Simulation summary

When Al on Si's site with added H near the interface of nitrided SiO2 on the polar faces of 4H-SiC (0.5 Å into the 4H-SiC from interface 1, the Si face, (0001), of 4H-SiC against nitrided SiO2) is calculated with DFT (r2SCAN) (remark: one site in one model; its depth differs with its charge; not checked against measurements), the energy gained by moving H from an interstitial site 4.9 Å into 4H-SiC to the bound site, E<sub>F</sub> at the valence-band edge of 4H-SiC is 2.91 eV and the H trapping energy relative to the H interstitial 4.9 Å into 4H-SiC (positive = bound), E<sub>F</sub> at the gap center of 4H-SiC is 2.91 eV.